First-principles data

The reaction pyrrole → NC4H4* + H* (by N-H scission) on amorphous HfO2 with 6.7 OH per 100 Å² of surface (1.19 nm² cell, gas at 10 Pa) was studied in transition-state theory on optB88-vdW//r2SCAN+rVV10 (remark: r2SCAN+rVV10 missed its lab check on sticking probabilities; a higher saddle may lie on the way; an approximate top, which may be no true saddle; one patch of a glass that a learned potential made; the product can fall back, so it assumes a further step that takes 1 s; with estimated vibrations), where its log10 of the net rate per site in s⁻¹, ignoring competing reactions (150 °C) equals -5.4, its log10 of the net rate per site in s⁻¹, ignoring competing reactions (250 °C) equals -6.8, its log10 of the net rate per site in s⁻¹, ignoring competing reactions (350 °C) equals -7.8 and its log10 of the net rate per site in s⁻¹, ignoring competing reactions (450 °C) equals -8.5.
Within transition-state theory on r2SCAN+rVV10, the reaction C2H7ClNSi* + H* → C2H8ClNSi at a full inhibitor layer of dichlorodimethylsilane (bound by SiMe2Cl2 + H* → SiC2H6Cl* + HCl; 2.6 per nm²) on a-Si3N4 with 4.3 NH2/nm² and 4.3 NH/nm² (1.16 nm² cell) (remark: this method missed its lab check on layers' densities and losses; its edge-sharing tetrahedra may be unusually reactive; one patch of a glass that a learned potential made; the adsorbed product is no minimum; the loss may only thin the layer; the products lie above the transition state; the slab has a lower form) is found to have a log10 of the net rate per site in s⁻¹, ignoring competing reactions (150 °C) of -21.2, a log10 of the net rate per site in s⁻¹, ignoring competing reactions (250 °C) of -13.5, a log10 of the net rate per site in s⁻¹, ignoring competing reactions (350 °C) of -8.3 and a log10 of the net rate per site in s⁻¹, ignoring competing reactions (450 °C) of -4.6.
The reaction Mo(MeCp)(CO)2(NO) → Mo(MeCp)(CO)(NO)* + CO* (Mo(MeCp)(CO)2(NO) = dicarbonyl(methylcyclopentadienyl)(nitrosyl)molybdenum) at a full inhibitor layer of acetic acid (bound by AcOH → C2H3O2* + ½ H2; 7.4 per nm²), less one molecule per cell, on bare (110) face of tungsten (1.48 nm² cell, gas at 10 Pa) was studied in transition-state theory on r2SCAN+rVV10 (remark: not checked against measurements; from a constrained structure, not a true saddle; other bonds change too; the inhibitors move aside, over an unknown barrier; the top may be a constrained point on the way into the layer; with estimated vibrations), where its log10 of the net rate per site in s⁻¹, ignoring competing reactions (150 °C) equals -28.3, its log10 of the net rate per site in s⁻¹, ignoring competing reactions (250 °C) equals -23.9 and its log10 of the net rate per site in s⁻¹, ignoring competing reactions (350 °C) equals -20.8.
The reaction Mo(PhEt)2 → C16H19Mo* + H* (by C-H scission; Mo(PhEt)2 = bis(ethylbenzene)molybdenum) at a full inhibitor layer of ethanol (bound by EtOH → C2H5O* + ½ H2; 5.9 per nm²) on bare (110) face of molybdenum (1.54 nm² cell, gas at 10 Pa) was studied in transition-state theory on rev-vdW-DF2//r2SCAN+rVV10 (remark: not checked against measurements; an unconfirmed saddle; assumes that the H is carried off; with estimated vibrations), where its log10 of the net rate per site in s⁻¹, ignoring competing reactions (150 °C) equals -9.8, its log10 of the net rate per site in s⁻¹, ignoring competing reactions (250 °C) equals -8.4 and its log10 of the net rate per site in s⁻¹, ignoring competing reactions (350 °C) equals -7.4.
Within transition-state theory on rev-vdW-DF2//r2SCAN+rVV10, the reaction O-H* + Ge2H6 → O-GeH2(GeH3)* + H2 on amorphous SiO2 dried to 1.4 free OH per nm², with strained Si atoms exposed (1.45 nm² cell, gas at 10 Pa) (remark: this method missed its lab check on sticking probabilities; one patch of a glass that a learned potential made; the slab has a lower form; with estimated vibrations) is found to have a log10 of the net rate per site in s⁻¹, ignoring competing reactions (150 °C) of -17.5, a log10 of the net rate per site in s⁻¹, ignoring competing reactions (250 °C) of -14.3, a log10 of the net rate per site in s⁻¹, ignoring competing reactions (350 °C) of -12.1 and a log10 of the net rate per site in s⁻¹, ignoring competing reactions (450 °C) of -10.5.
Within transition-state theory on optB88-vdW//r2SCAN+rVV10, the reaction O-H* + Ru(EtCp)2 → O-Ru(EtCp)* + EtCpH (Ru(EtCp)2 = bis(ethylcyclopentadienyl)ruthenium) at a full inhibitor layer of aniline (bound by aniline + OH* → C6H6N* + H2O; 4.5 per nm²) on amorphous Al2O3 with 7.2 OH per 100 Å² of surface (1.11 nm² cell, gas at 10 Pa) (remark: not checked against measurements; from a constrained structure, not a true saddle; one patch of a glass that a learned potential made; the final products' energy is unknown; the slab has a lower form; with estimated vibrations) is found to have a log10 of the net rate per site in s⁻¹, ignoring competing reactions (150 °C) of -101.9, a log10 of the net rate per site in s⁻¹, ignoring competing reactions (250 °C) of -82.9 and a log10 of the net rate per site in s⁻¹, ignoring competing reactions (350 °C) of -70.0.
The reaction Hf(NEtMe)4 → Hf(NEtMe)3* + NEtMe* (Hf(NEtMe)4 = tetrakis(ethylmethylamido)hafnium) at a full inhibitor layer of acetylacetone (enol) (bound by Hacac → C5H7O2* + ½ H2; 2.7 per nm²), less one molecule per cell, on bare (111) face of copper (1.48 nm² cell, gas at 10 Pa) was studied in transition-state theory on optB88-vdW//r2SCAN+rVV10 (remark: not checked against measurements; an unconfirmed saddle; the inhibitors move aside, over an unknown barrier; the product can fall back, so it assumes a further step that takes 1 s; with estimated vibrations), where its log10 of the net rate per site in s⁻¹, ignoring competing reactions (150 °C) equals -20.4, its log10 of the net rate per site in s⁻¹, ignoring competing reactions (250 °C) equals -19.6 and its log10 of the net rate per site in s⁻¹, ignoring competing reactions (350 °C) equals -19.1.
Within transition-state theory on r2SCAN+rVV10, the reaction O-H* + Ru(tmm)(CO)3 → O-Ru(CO)3(tmm·H)* (Ru(tmm)(CO)3 = tricarbonyl(trimethylenemethane)ruthenium) at a full inhibitor layer of butylphosphonic acid (bound by BuPO3H2 + OH* → PC4H10O3* + H2O; 3.4 per nm²), less one molecule per cell, on amorphous TiO2 with 4.1 OH per 100 Å² of surface (1.46 nm² cell, gas at 10 Pa) (remark: not checked against measurements; a higher saddle may lie on the way; a lower path may exist; from a constrained structure, not a true saddle; one patch of a glass that a learned potential made; the product can fall back, so it assumes a further step that takes 1 s; the reference layer relaxed to a lower form; with estimated vibrations) is found to have a log10 of the net rate per site in s⁻¹, ignoring competing reactions (150 °C) of -29.6, a log10 of the net rate per site in s⁻¹, ignoring competing reactions (250 °C) of -26.5 and a log10 of the net rate per site in s⁻¹, ignoring competing reactions (350 °C) of -24.5.